Computed values

Crystal & System & Method & Remark & Defect charge stable across the Si bandgap [e] \\
\hline
interstitial Na near the interface of HfO2/SiO2 on Si(001) (model 2) & 2.8 Å into the amorphous SiO2 from interface 3, the second interface of SiO2 with HfO2, bonded to 2 O at charge +1 & TASK & one site in one model; shallow levels aren't counted & 1 \\